Calculated properties

Mg4NAsCl2 (I-4m2) / r2SCAN+D3(BJ) (remark: doubtful) / mh* (harmonic average over directions): 0.833 m_e
ordered Hf0.75Zr0.25O2 (Amm2) / LDA (VWN) / mh* (harmonic average over directions): 1.197 m_e
Si2GeO6 (C222), +2% axial strain in the [100] direction / DFT-r2SCAN (remark: doubtful) / mh* (harmonic average over directions): 2.748 m_e
KLaHf2O6 (P4/mmm) / DFT (LDA) (remark: doubtful) / mh* (harmonic average over directions): 1.545 m_e
Bi3AsO7 (P-1), -1% biaxial strain in the (001) plane / DFT (LDA) / mh* (harmonic average over directions): 1.558 m_e
CsGeI2Br (Fmmm) / DFT-PBE / mh* (harmonic average over directions): 0.345 m_e / E − E(Pmmm ordering): 11.25 meV/atom
ZrAl2O5 (Cmcm), applied [100]–[001] shear of +2.25% / DFT-PBEsol / mh* (harmonic average over directions): 1.129 m_e / energy difference ΔE with respect to the unstrained lattice: 1.828 meV/atom / τ: 2.329 GPa
AlScYN3 (Imm2) / DFT (LDA) / mh* (harmonic average over directions): 0.389 m_e
LS2 (I4_1/a) / DFT-PBE (remark: doubtful) / mh* (harmonic average over directions): 1.808 m_e
ScGe2SbS5 (P3m1) / GLLB-SC / mh* (harmonic average over directions): 0.659 m_e
H2ZrTeO6 (R-3) / GLLB-SC (remark: doubtful) / mh* (harmonic average over directions): 1.329 m_e
ordered InTe0.25Se0.625S0.125, sheet, -1.5% in-plane uniaxial strain perpendicular to the shortest lattice vector / PBE+D3(BJ) / mh* (harmonic average over directions): 0.279 m_e
YSc2Ga3N6 (C2), +0.5% biaxial strain in the (010) plane / DFT-PBEsol / mh* (harmonic average over directions): 0.418 m_e / energy difference ΔE with respect to the unstrained lattice: 0.636 meV/atom / mean biaxial stress (tension positive): 2.056 GPa
Sr4ZrTi3O12 (Pmmm), at 2 GPa / DFT-PBE / mh* (harmonic average over directions): 1.258 m_e
Li2Ag2OI2 (I4/mmm) / DFT-PBEsol / mh* (harmonic average over directions): 0.628 m_e
GeSiO4 (C2), +1.5% uniaxial strain along [001] / GLLB-SC (remark: doubtful) / mh* (harmonic average over directions): 4.179 m_e
TiSi2GeO8 (P-1), at p = 16 GPa / DFT-PBEsol / mh* (harmonic average over directions): 1.400 m_e
half-Heusler PdScSb / DFT (LDA) / mh* (harmonic average over directions): 0.308 m_e
ordered SnS0.2Se1.8 (P3m1) / DFT (LDA) (remark: doubtful: the gap is so narrow that the bands may be inverted) / mh* (harmonic average over directions): 0.474 m_e
Ga6AlP7 (R3m), +3% uniaxial strain along [11-20] / DFT-PBE / mh* (harmonic average over directions): 0.233 m_e / energy difference ΔE with respect to the unstrained lattice: 7.072 meV/atom / uniaxial normal stress (compression negative): 3.647 GPa
Hf4SO7 (P1) / DFT (LDA) (remark: doubtful) / mh* (harmonic average over directions): 1.624 m_e
ilmenite CdTiO3 (R-3) / GLLB-SC (remark: doubtful) / mh* (harmonic average over directions): 1.603 m_e
LuYSi2O7 (C2) / TPSS / mh* (harmonic average over directions): 2.441 m_e
ordered Hg0.25Zn0.75S0.5Se0.5 (Pmm2) / DFT-PBEsol / mh* (harmonic average over directions): 0.204 m_e / Voigt–Reuss–Hill shear modulus: 25.46 GPa / VRH Young's modulus: 67.82 GPa / ν_VRH: 0.332 / longitudinal acoustic velocity (polycrystalline average): 4.187 km/s
Sn4S5Se3 (Cm) / GLLB-SC (remark: doubtful) / mh* (harmonic average over directions): 0.613 m_e
γ-trisilicon tetranitride / DFT-PBE (remark: doubtful) / mh* (harmonic average over directions): 0.770 m_e
AlCuAs2P2 (C2) / DFT-PBEsol / mh* (harmonic average over directions): 0.379 m_e
HfSn2S5Se (P3m1) / DFT (LDA) / mh* (harmonic average over directions): 0.536 m_e
ordered W0.5Mo0.5O3 (Amm2), uniaxial [010] strain of +3%, laterally clamped / DFT-r2SCAN (remark: doubtful) / mh* (harmonic average over directions): 1.684 m_e
HfZrTi2O8 (Imm2) / DFT-PBE / mh* (harmonic average over directions): 2.327 m_e
HgZnS2 (P3m1), at 1 GPa / DFT-r2SCAN / mh* (harmonic average over directions): 0.311 m_e
CaCl2-type CaBr2 (Pnnm), +2.4% biaxial strain in the (100) plane / vdW-DF-cx / mh* (harmonic average over directions): 0.840 m_e / energy difference ΔE with respect to the unstrained lattice: 3.427 meV/atom / mean biaxial stress (tension positive): 0.693 GPa